Relaxed structures from a DFT study of these cases:
- an O vacancy with 2 N in place of 2 O beside it near the interface of amorphous Al2O3 on β-Ga2O3(-201)
- an O vacancy near the interface of amorphous Al2O3 on β-Ga2O3(-201)

They can include metastable forms and reference structures, such as a clean host or a free molecule. Learned potentials proposed many of the starting structures, and made any amorphous part.

A periodic cell (Al48Ga60N2O159, charge +3, net moment 1 μB), relaxed in r2SCAN:
269
Lattice="10.5862 0 0 0.3246 10.5813 0 0 0 25.3893" pbc="T T T"
Al 0.452 9.926 0.035
Ga 5.963 8.673 0.134
Ga 3.675 6.656 0.221
Ga 7.822 0.136 0.434
Ga 9.872 2.248 0.353
Ga 1.687 4.221 0.461
O 3.378 4.853 0.802
O 5.443 6.94 0.787
O 7.607 9.06 1.028
O 0.983 2.652 1.081
O 0.394 5.503 1.073
O 4.762 9.947 1.105
O 9.585 0.46 1.174
O 3.882 1.905 1.241
O 6.204 4.009 1.157
O 8.385 6.124 1.168
O 6.651 1.426 1.258
O 2.607 7.693 1.279
O 10.486 8.488 1.308
O 1.845 10.424 1.311
O 8.816 3.38 1.41
Ga 6.461 5.88 2.018
Ga 4.346 3.757 2.074
Ga 2.082 1.594 2.233
Ga 1.041 7.183 2.241
Ga 8.693 8.019 2.193
Ga 3.215 9.271 2.167
Ga 5.076 0.784 2.419
Ga 7.276 2.891 2.479
Ga 9.383 4.944 2.484
Ga 10.847 10.108 2.634
O 4.945 5.301 3.12
O 2.768 3.211 3.15
O 7.128 7.353 3.164
O 3.328 0.38 3.301
O 5.516 2.513 3.335
O 9.901 6.715 3.265
O 7.673 4.624 3.367
O 2.078 6.037 3.427
O 4.295 8.193 3.431
O 1.503 8.832 3.407
O 0.634 1.071 3.491
O 9.266 9.44 3.468
O 6.462 10.255 3.527
O 8.324 1.763 3.615
O 10.524 3.93 3.577
Ga 3.796 6.493 3.939
Ga 1.666 4.36 4.05
Ga 5.999 8.531 4.02
Ga 10.015 2.261 4.141
Ga 7.803 0.096 4.169
Ga 3.232 0.518 5.149
Ga 9.774 6.893 5.132
Ga 5.41 2.635 5.183
Ga 7.586 4.758 5.211
Ga 1.417 8.956 5.241
O 9.282 5.221 5.748
O 4.921 0.961 5.76
O 7.09 3.08 5.795
O 0.868 7.29 5.759
O 3.095 9.442 5.782
O 4.266 3.834 5.942
O 1.521 4.494 5.922
O 3.699 6.609 5.858
O 5.902 8.717 5.923
O 7.708 0.253 6.025
O 2.094 1.712 5.955
O 9.893 2.391 5.998
O 6.445 5.964 5.952
O 8.636 8.059 5.989
O 10.825 10.162 5.989
Ga 2.705 3.257 6.933
Ga 4.885 5.386 6.914
Ga 1.939 6.231 6.931
Ga 4.144 8.347 6.931
Ga 0.537 1.137 6.957
Ga 8.141 2.023 7.025
Ga 10.32 4.143 6.966
Ga 7.086 7.478 6.969
Ga 9.274 9.592 6.993
Ga 6.297 10.473 6.991
O 9.357 0.78 8.008
O 0.958 2.908 7.971
O 8.776 3.565 8.038
O 3.151 5.025 7.964
O 0.4 5.641 8.018
O 5.322 7.133 7.978
O 2.586 7.761 7.967
O 4.781 9.878 8.038
O 6.589 1.419 8.086
O 7.494 9.247 8.076
O 1.565 0.07 8.222
O 3.728 2.206 8.207
O 5.92 4.355 8.229
O 10.302 8.522 8.235
O 8.107 6.433 8.257
Ga 3.267 0.505 8.709
Ga 5.416 2.675 8.705
Ga 1.427 8.947 8.732
Ga 7.62 4.755 8.81
Ga 9.824 6.835 8.765
Ga 9.294 0.938 9.848
Ga 0.86 3.082 9.807
Ga 3.033 5.18 9.809
Ga 5.219 7.296 9.821
Ga 7.508 9.313 9.93
O 0.401 1.393 10.374
O 2.552 3.503 10.397
O 4.704 5.637 10.441
O 9.207 9.807 10.4
O 6.896 7.686 10.481
O 3.243 0.625 10.6
O 5.34 2.755 10.607
O 1.872 6.356 10.624
O 4.077 8.486 10.636
O 1.332 9.082 10.604
O 8.183 2.157 10.655
O 10.304 4.231 10.675
O 7.519 4.873 10.697
O 9.706 6.977 10.657
Ga 1.409 0.28 11.51
Ga 6.584 1.748 11.602
Ga 3.571 2.427 11.613
Ga 2.503 7.852 11.62
N 7.079 10.456 11.551
Ga 8.805 3.642 11.714
Ga 5.743 4.586 11.657
Ga 0.328 5.786 11.655
Ga 7.953 6.597 11.711
Ga 10.158 8.692 11.658
Ga 4.529 9.967 11.794
O 10.777 10.263 12.546
O 2.029 1.825 12.607
O 4.714 1.122 12.675
O 7.007 3.258 12.73
O 4.214 3.946 12.652
O 6.388 6.038 12.74
O 8.586 8.164 12.679
O 2.845 9.615 12.663
O 1.39 4.763 12.843
O 9.169 5.377 12.784
O 0.718 7.53 12.785
O 9.847 2.51 12.921
O 3.49 6.856 12.941
O 5.593 8.881 12.9
Ga 7.337 9.368 13.22
Ga 0.939 3.115 13.359
Ga 3.065 5.157 13.458
Ga 5.187 7.21 13.486
Ga 10.113 0.89 13.78
Al 2.73 9.751 14.417
Al 4.574 1.219 14.473
Al 6.904 3.432 14.531
Al 9.158 5.485 14.603
Al 0.555 7.634 14.602
O 1.18 0.369 14.938
N 6.292 1.733 14.913
O 4.355 10.18 14.951
O 8.557 3.885 15.095
O 0.198 5.969 15.123
O 7.258 9.525 15.103
O 9.065 0.902 15.231
O 0.716 2.943 15.204
O 5.667 4.551 15.218
O 2.125 8.289 15.173
O 3.476 2.336 15.325
O 2.901 5.062 15.262
O 8.01 6.653 15.318
O 5.322 7.361 15.321
O 9.976 8.728 15.444
Al 7.303 0.609 16.048
Al 1.826 1.756 15.997
Al 6.422 6.076 15.963
Al 4.061 3.898 16.099
Al 5.546 9.05 16.111
Al 9.609 2.779 16.26
Al 1.366 5.149 16.441
Al 8.452 8.173 16.389
Al 10.332 10.286 16.379
O 5.665 0.103 17.04
Al 2.343 8.306 16.973
O 0.096 1.363 17.124
O 7.946 2.236 17.06
O 10.477 4.173 17.207
O 3.952 9.037 17.243
O 1.513 6.775 17.34
O 6.754 8.072 17.291
O 8.68 10.164 17.257
O 2.635 4.139 17.41
O 6.925 5.234 17.419
O 2.607 1.006 17.476
O 1.038 9.476 17.463
O 5.082 3.483 17.663
O 9.314 7.152 17.71
Al 4.101 0.121 17.893
Al 6.958 3.388 18.102
Al 1.114 0.456 18.287
Al 8.214 5.905 18.395
Al 3.787 4.092 18.722
Al 0.341 7.37 18.687
Al 7.688 0.479 18.791
Al 10.213 4.087 18.945
O 8.458 4.211 18.995
Al 6.59 8.23 19.092
O 6.608 1.88 19.181
O 4.342 0.424 19.638
O 4.125 5.548 19.643
O 10.674 5.745 19.576
O 2.033 7.896 19.622
O 7.471 6.792 19.722
O 4.883 8.318 19.685
O 7.498 9.599 19.71
O 9.105 0.655 19.874
O 0.457 2.847 19.867
O 10.23 8.627 19.902
O 1.108 0.167 19.95
O 3.45 2.91 19.988
Al 3.56 7.161 20.111
Al 5.17 2.054 20.286
Al 1.927 3.069 20.847
Al 4.405 9.695 20.788
O 5.78 3.703 20.94
Al 1.215 9.104 20.899
Al 8.959 9.58 20.949
Al 10.55 1.272 20.956
Al 4.992 5.283 21.33
Al 0.295 5.803 21.335
Al 7.947 6.475 21.411
O 1.638 4.657 21.681
O 9.21 5.225 21.836
O 4.049 6.85 21.787
O 2.894 9.424 21.756
O 8.618 8.019 21.939
O 10.557 10.227 21.909
O 5.351 1.455 21.968
O 1.545 1.809 21.968
O 0.844 7.356 21.972
O 6.366 6.222 22.068
O 5.533 9.294 22.069
O 9.457 2.189 22.2
O 8.105 10.572 22.297
O 4.258 4.382 22.743
Al 6.118 0.058 22.757
Al 5.577 3.117 22.765
Al 5.452 7.625 22.833
Al 8.859 3.721 22.901
Al 9.222 0.64 23.245
Al 2.631 4.751 23.189
O 7.165 3.683 23.476
Al 3.089 9.401 23.566
Al 1.727 1.709 23.705
Al 0.956 7.369 23.731
Al 8.605 8.247 23.719
O 6.893 7.937 23.989
O 3.042 0.518 24.103
O 2.044 3.397 24.157
O 2.169 6.138 24.193
O 9.851 7.007 24.235
O 4.245 8.143 24.181
O 1.5 8.952 24.243
O 0.212 1.018 24.346
O 5.255 2.395 24.404
O 9.736 4.119 24.398
O 9.389 9.709 24.39
O 6.18 10.475 24.503
O 8.247 1.654 24.664
Al 6.8 2.864 25.149
Al 4.475 0.952 25.157
Al 9.575 5.624 25.305

A periodic cell (Al48Ga60N2O159, charge +4), relaxed in r2SCAN:
269
Lattice="10.5862 0 0 0.3246 10.5813 0 0 0 25.3893" pbc="T T T"
Al 0.459 9.922 0.038
Ga 5.957 8.678 0.143
Ga 3.671 6.653 0.208
Ga 7.833 0.137 0.442
Ga 9.882 2.246 0.352
Ga 1.692 4.223 0.456
O 3.384 4.85 0.806
O 5.449 6.932 0.779
O 7.606 9.059 1.031
O 0.988 2.654 1.085
O 6.212 4.006 1.145
O 0.398 5.501 1.075
O 4.761 9.95 1.097
O 9.592 0.461 1.181
O 3.884 1.905 1.234
O 8.385 6.121 1.168
O 6.656 1.428 1.259
O 2.611 7.691 1.277
O 10.489 8.485 1.309
O 1.849 10.422 1.311
O 8.825 3.38 1.415
Ga 6.479 5.871 2.008
Ga 4.348 3.756 2.074
Ga 2.083 1.596 2.235
Ga 1.043 7.178 2.242
Ga 8.702 8.016 2.193
Ga 3.211 9.272 2.173
Ga 5.077 0.793 2.42
Ga 7.279 2.894 2.482
Ga 9.393 4.941 2.488
Ga 10.85 10.108 2.637
O 2.774 3.21 3.149
O 4.949 5.309 3.106
O 7.124 7.359 3.146
O 3.329 0.383 3.293
O 5.516 2.524 3.327
O 9.905 6.71 3.259
O 7.673 4.629 3.36
O 2.083 6.032 3.42
O 4.296 8.191 3.411
O 1.503 8.829 3.405
O 0.638 1.07 3.491
O 9.265 9.443 3.458
O 6.466 10.257 3.507
O 8.332 1.768 3.606
O 10.531 3.925 3.576
Ga 3.796 6.496 3.939
Ga 5.996 8.537 4.007
Ga 1.672 4.356 4.055
Ga 7.804 0.102 4.157
Ga 10.021 2.26 4.151
Ga 3.218 0.526 5.146
Ga 9.784 6.874 5.127
Ga 5.405 2.644 5.181
Ga 7.586 4.755 5.209
Ga 1.411 8.954 5.243
O 4.917 0.962 5.732
O 9.285 5.205 5.741
O 7.093 3.074 5.78
O 3.696 6.612 5.846
O 0.872 7.284 5.751
O 3.095 9.441 5.761
O 2.08 1.72 5.943
O 4.255 3.845 5.922
O 1.515 4.495 5.92
O 6.438 5.97 5.919
O 8.642 8.051 5.944
O 5.89 8.719 5.894
O 7.708 0.266 6.005
O 9.886 2.384 6.003
O 10.82 10.165 5.983
Ga 2.696 3.265 6.93
Ga 4.88 5.395 6.903
Ga 1.936 6.229 6.932
Ga 7.088 7.482 6.936
Ga 4.138 8.348 6.919
Ga 0.53 1.139 6.97
Ga 8.143 2.018 7.023
Ga 10.315 4.138 6.976
Ga 9.264 9.587 6.971
Ga 6.29 10.472 6.959
O 9.338 0.768 8.023
O 0.948 2.905 7.974
O 8.771 3.553 8.044
O 3.147 5.03 7.958
O 0.395 5.642 8.014
O 5.323 7.137 7.953
O 2.579 7.767 7.951
O 7.506 9.218 7.976
O 4.767 9.89 8.005
O 6.565 1.432 8.053
O 1.568 0.072 8.206
O 3.722 2.213 8.181
O 5.924 4.359 8.192
O 8.111 6.425 8.222
O 10.291 8.533 8.233
Ga 3.265 0.522 8.713
Ga 5.398 2.693 8.696
Ga 1.425 8.953 8.718
Ga 7.614 4.755 8.795
Ga 9.818 6.84 8.753
Ga 0.83 3.065 9.816
Ga 3.016 5.188 9.809
Ga 5.229 7.277 9.803
Ga 7.444 9.33 9.819
Ga 9.266 0.893 9.877
O 0.373 1.375 10.385
O 2.519 3.517 10.392
O 4.699 5.63 10.424
O 6.925 7.666 10.423
O 9.11 9.793 10.454
O 3.195 0.68 10.589
O 5.295 2.839 10.584
O 1.866 6.369 10.63
O 9.707 6.975 10.639
O 4.089 8.449 10.633
O 1.331 9.093 10.587
O 8.14 2.062 10.748
O 10.272 4.207 10.694
O 7.511 4.851 10.68
N 6.345 10.556 10.732
Ga 1.454 0.293 11.514
Ga 6.454 1.677 11.522
Ga 3.551 2.47 11.623
Ga 0.317 5.785 11.647
Ga 7.956 6.573 11.634
Ga 2.517 7.886 11.609
Ga 10.187 8.715 11.608
Ga 4.701 9.999 11.617
Ga 8.765 3.597 11.733
Ga 5.729 4.587 11.659
O 10.818 10.255 12.549
O 2.034 1.853 12.62
O 8.629 8.147 12.646
O 2.95 9.645 12.618
O 4.777 1.22 12.704
O 6.973 3.251 12.717
O 4.186 3.995 12.652
O 6.379 6.08 12.711
O 9.147 5.395 12.764
O 0.714 7.557 12.777
O 9.84 2.509 12.946
O 1.372 4.788 12.854
O 5.774 8.937 12.903
O 3.475 6.901 12.954
Ga 0.928 3.134 13.358
Ga 5.168 7.266 13.437
Ga 3.044 5.197 13.464
Ga 7.431 8.931 13.638
Ga 10.122 0.88 13.781
Al 2.754 9.778 14.368
Al 4.589 1.236 14.492
Al 6.903 3.435 14.516
Al 9.146 5.535 14.574
Al 0.542 7.679 14.595
O 1.205 0.407 14.911
N 6.313 1.733 14.927
O 4.376 10.185 14.952
O 8.552 3.935 15.071
O 10.764 6.014 15.118
O 9.05 0.886 15.225
O 0.715 2.981 15.209
O 5.66 4.563 15.203
O 2.11 8.34 15.164
O 3.478 2.357 15.336
O 2.892 5.1 15.269
O 7.98 6.736 15.271
O 5.336 7.405 15.294
O 7.279 9.484 15.319
O 9.939 8.755 15.469
Al 6.409 6.086 15.929
Al 1.823 1.779 15.985
Al 7.311 0.661 16.111
Al 4.046 3.926 16.097
Al 9.625 2.845 16.229
Al 5.495 9.059 16.183
Al 1.354 5.194 16.443
Al 10.304 10.321 16.404
Al 8.43 8.209 16.483
O 5.62 0.158 17.044
O 7.907 2.315 16.986
Al 2.304 8.355 16.968
O 0.063 1.409 17.116
O 10.462 4.216 17.203
O 1.481 6.821 17.339
O 3.921 9.073 17.268
O 8.672 10.234 17.329
O 2.623 4.181 17.418
O 6.933 5.263 17.39
O 6.714 8.091 17.36
O 2.575 1.056 17.493
O 1.022 9.536 17.457
O 5.072 3.525 17.662
O 9.289 7.163 17.736
Al 4.057 0.166 17.91
Al 6.93 3.419 18.084
Al 1.073 0.511 18.298
Al 8.198 5.91 18.41
Al 3.775 4.118 18.724
Al 0.33 7.371 18.726
Al 7.71 0.485 18.899
Al 10.203 4.086 18.939
O 8.441 4.206 18.983
Al 6.577 8.229 19.15
O 6.602 1.897 19.154
O 10.668 5.729 19.582
O 2.04 7.887 19.632
O 4.334 0.436 19.652
O 4.136 5.557 19.662
O 4.872 8.326 19.712
O 0.458 2.838 19.847
O 7.453 6.776 19.751
O 7.497 9.593 19.762
O 9.113 0.679 19.916
O 10.25 8.591 19.925
O 1.116 0.163 19.957
O 3.455 2.921 19.987
Al 3.558 7.163 20.128
Al 5.17 2.061 20.278
Al 1.922 3.063 20.834
Al 4.39 9.704 20.8
Al 10.525 1.265 20.946
O 5.785 3.707 20.945
Al 1.208 9.081 20.894
Al 9.006 9.569 20.944
Al 4.997 5.29 21.341
Al 0.297 5.798 21.338
Al 7.952 6.472 21.433
O 1.639 4.646 21.679
O 9.211 5.218 21.85
O 4.052 6.846 21.807
O 2.886 9.417 21.763
O 10.572 10.216 21.929
O 5.372 1.458 21.963
O 1.537 1.807 21.961
O 0.863 7.331 21.994
O 8.621 8.014 21.957
O 6.371 6.22 22.101
O 5.523 9.299 22.082
O 9.472 2.19 22.228
O 8.122 10.559 22.318
Al 6.131 0.055 22.749
O 4.265 4.372 22.749
Al 5.584 3.113 22.76
Al 5.446 7.629 22.84
Al 8.865 3.72 22.91
Al 2.633 4.743 23.183
Al 9.236 0.632 23.252
O 7.168 3.667 23.482
Al 3.083 9.395 23.565
Al 1.727 1.703 23.696
Al 0.962 7.357 23.743
Al 8.615 8.253 23.726
O 6.893 7.956 24
O 3.04 0.513 24.099
O 2.047 3.39 24.156
O 2.179 6.124 24.206
O 9.853 7.007 24.247
O 4.247 8.143 24.193
O 1.504 8.941 24.258
O 0.219 1.013 24.355
O 5.256 2.381 24.405
O 9.736 4.113 24.413
O 9.394 9.709 24.409
O 6.188 10.489 24.501
O 8.255 1.655 24.675
Al 4.462 0.936 25.16
Al 6.809 2.85 25.156
Al 9.578 5.624 25.311

A periodic cell (Al48Ga60N2O159, charge +4), relaxed in r2SCAN:
269
Lattice="10.5862 0 0 0.3246 10.5813 0 0 0 25.3893" pbc="T T T"
Al 0.465 9.919 0.038
Ga 5.962 8.675 0.141
Ga 3.675 6.654 0.207
Ga 7.839 0.135 0.447
Ga 9.884 2.244 0.353
Ga 1.697 4.223 0.456
O 3.391 4.849 0.805
O 5.456 6.93 0.781
O 7.612 9.055 1.032
O 0.995 2.651 1.081
O 6.221 4.003 1.144
O 0.403 5.502 1.077
O 4.768 9.949 1.101
O 9.598 0.457 1.182
O 3.889 1.902 1.237
O 8.391 6.122 1.175
O 6.66 1.425 1.262
O 2.619 7.694 1.282
O 10.496 8.486 1.313
O 1.856 10.421 1.313
O 8.837 3.379 1.427
Ga 6.489 5.871 2.014
Ga 4.354 3.754 2.078
Ga 2.091 1.597 2.24
Ga 8.709 8.018 2.203
Ga 3.22 9.274 2.185
Ga 1.051 7.182 2.253
Ga 5.087 0.791 2.429
Ga 7.286 2.893 2.488
Ga 9.4 4.949 2.5
Ga 10.857 10.111 2.643
O 2.777 3.217 3.146
O 4.955 5.312 3.106
O 7.129 7.364 3.155
O 3.339 0.385 3.301
O 5.522 2.527 3.333
O 9.909 6.72 3.272
O 7.676 4.635 3.365
O 2.095 6.034 3.422
O 4.31 8.192 3.421
O 1.514 8.834 3.409
O 0.643 1.077 3.49
O 9.272 9.445 3.467
O 6.478 10.256 3.516
O 8.339 1.764 3.612
O 10.54 3.929 3.579
Ga 3.806 6.499 3.955
Ga 6.005 8.541 4.036
Ga 1.679 4.362 4.065
Ga 7.811 0.102 4.182
Ga 10.025 2.266 4.159
Ga 9.786 6.896 5.149
Ga 3.242 0.528 5.161
Ga 5.419 2.645 5.194
Ga 7.595 4.765 5.22
Ga 1.427 8.961 5.253
O 4.938 0.963 5.746
O 9.296 5.218 5.739
O 0.886 7.288 5.747
O 7.108 3.081 5.781
O 3.114 9.441 5.765
O 2.097 1.726 5.945
O 4.269 3.849 5.93
O 1.529 4.502 5.926
O 6.453 5.98 5.937
O 3.71 6.615 5.856
O 5.912 8.726 5.922
O 7.718 0.263 6.029
O 9.902 2.397 6.005
O 8.644 8.071 5.986
O 10.832 10.171 5.984
Ga 2.711 3.269 6.942
Ga 4.894 5.399 6.919
Ga 1.946 6.237 6.942
Ga 4.153 8.361 6.941
Ga 0.548 1.146 6.97
Ga 8.15 2.032 7.04
Ga 10.327 4.15 6.981
Ga 7.09 7.496 6.982
Ga 9.275 9.607 7.011
Ga 6.308 10.486 7.005
O 9.374 0.784 8.01
O 0.967 2.916 7.978
O 8.781 3.576 8.035
O 3.158 5.034 7.967
O 0.401 5.657 8.014
O 5.332 7.138 7.971
O 2.593 7.772 7.955
O 4.783 9.894 8.026
O 6.591 1.44 8.079
O 7.501 9.255 8.079
O 1.59 0.072 8.212
O 3.738 2.211 8.192
O 5.933 4.361 8.211
O 8.118 6.434 8.244
O 10.322 8.525 8.22
Ga 3.284 0.518 8.735
Ga 5.416 2.691 8.714
Ga 1.445 8.954 8.741
Ga 7.625 4.762 8.816
Ga 9.826 6.848 8.779
Ga 0.875 3.075 9.823
Ga 3.039 5.188 9.821
Ga 5.241 7.29 9.822
Ga 9.336 0.902 9.862
Ga 7.476 9.365 9.957
O 0.441 1.374 10.371
O 2.566 3.508 10.4
O 4.721 5.63 10.43
O 9.22 9.775 10.371
O 6.925 7.673 10.46
O 3.287 0.652 10.616
O 8.211 2.124 10.646
O 5.345 2.773 10.61
O 1.889 6.375 10.632
O 4.117 8.494 10.62
O 1.355 9.084 10.599
O 10.312 4.23 10.676
O 7.522 4.857 10.697
O 9.71 6.978 10.657
N 6.728 10.418 11.429
Ga 1.467 0.265 11.52
Ga 6.603 1.694 11.522
Ga 3.576 2.442 11.643
Ga 2.558 7.888 11.61
Ga 8.804 3.633 11.7
Ga 5.74 4.568 11.652
Ga 0.335 5.806 11.65
Ga 7.947 6.608 11.717
Ga 10.154 8.7 11.658
Ga 4.725 9.992 11.73
O 10.795 10.264 12.531
O 2.017 1.84 12.608
O 2.9 9.628 12.632
O 7.006 3.204 12.711
O 4.205 3.973 12.657
O 8.548 8.212 12.657
O 4.634 1.195 12.794
O 1.365 4.768 12.847
O 9.158 5.393 12.771
O 6.389 6.01 12.752
O 0.691 7.539 12.788
O 9.832 2.502 12.911
O 3.472 6.85 12.948
O 5.518 8.834 13.024
Ga 7.247 9.391 13.147
Ga 0.916 3.119 13.347
Ga 3.035 5.161 13.458
Ga 5.169 7.151 13.522
Ga 10.111 0.879 13.767
Al 2.726 9.75 14.378
Al 6.9 3.428 14.5
Al 4.527 1.23 14.558
Al 9.149 5.502 14.58
Al 0.54 7.649 14.597
O 1.168 0.367 14.927
N 6.28 1.734 14.915
O 4.317 10.185 15.006
O 8.549 3.9 15.055
O 10.767 5.985 15.123
O 7.231 9.541 15.075
O 9.053 0.907 15.217
O 0.685 2.933 15.189
O 5.656 4.525 15.22
O 2.108 8.303 15.167
O 2.876 5.07 15.267
O 7.987 6.646 15.319
O 3.433 2.353 15.376
O 5.292 7.321 15.367
O 9.95 8.732 15.457
Al 7.296 0.571 16.019
Al 1.785 1.748 16
Al 6.407 6.044 15.955
Al 4.023 3.915 16.114
Al 5.518 9.04 16.093
Al 9.604 2.803 16.2
Al 1.347 5.18 16.443
Al 8.438 8.145 16.379
Al 10.31 10.294 16.379
O 7.852 2.294 16.943
O 5.626 0.14 16.998
Al 2.319 8.326 16.967
O 0.059 1.382 17.121
O 10.458 4.181 17.185
O 1.484 6.799 17.341
O 6.755 8.124 17.296
O 3.937 9.033 17.267
O 8.659 10.218 17.271
O 2.611 4.181 17.435
O 6.9 5.244 17.432
O 2.567 1.016 17.493
O 1.016 9.497 17.458
O 5.053 3.496 17.67
O 9.293 7.144 17.71
Al 4.06 0.122 17.88
Al 6.912 3.405 18.077
Al 1.069 0.469 18.295
Al 8.214 5.888 18.397
Al 3.767 4.101 18.734
Al 0.321 7.365 18.702
Al 7.711 0.466 18.846
Al 10.21 4.064 18.921
O 8.448 4.176 18.963
O 6.609 1.88 19.145
Al 6.597 8.224 19.096
O 4.346 0.414 19.626
O 10.659 5.717 19.567
O 2.045 7.876 19.63
O 4.138 5.541 19.663
O 7.468 6.775 19.727
O 4.895 8.304 19.697
O 7.502 9.586 19.733
O 0.456 2.827 19.849
O 9.111 0.667 19.886
O 10.249 8.579 19.918
O 1.11 0.148 19.96
O 3.453 2.902 19.994
Al 3.569 7.153 20.114
Al 5.169 2.038 20.264
Al 1.918 3.051 20.836
Al 4.405 9.684 20.781
Al 10.518 1.256 20.936
O 5.785 3.69 20.936
Al 1.211 9.065 20.89
Al 8.999 9.569 20.927
Al 5.002 5.28 21.333
Al 0.297 5.79 21.323
Al 7.955 6.473 21.413
O 1.639 4.638 21.675
O 9.21 5.216 21.842
O 4.058 6.84 21.799
O 2.896 9.408 21.753
O 8.619 8.016 21.949
O 10.564 10.211 21.92
O 5.364 1.444 21.955
O 1.53 1.796 21.963
O 0.861 7.324 21.988
O 6.377 6.213 22.086
O 5.528 9.288 22.075
O 9.466 2.184 22.222
O 8.119 10.559 22.31
Al 6.128 0.046 22.746
O 4.268 4.364 22.742
Al 5.582 3.099 22.752
Al 5.451 7.62 22.832
Al 8.862 3.719 22.904
Al 9.236 0.626 23.248
Al 2.634 4.738 23.177
O 7.164 3.655 23.475
Al 3.088 9.388 23.557
Al 1.728 1.697 23.697
Al 0.963 7.351 23.738
Al 8.618 8.247 23.72
O 6.897 7.947 23.997
O 3.041 0.506 24.099
O 2.048 3.387 24.154
O 2.181 6.119 24.203
O 9.855 7.003 24.245
O 4.251 8.135 24.19
O 1.507 8.936 24.252
O 0.219 1.008 24.354
O 5.255 2.369 24.401
O 9.728 4.111 24.414
O 9.394 9.704 24.407
O 6.188 10.48 24.498
O 8.256 1.652 24.678
Al 4.462 0.927 25.164
Al 6.806 2.843 25.153
Al 9.581 5.622 25.315
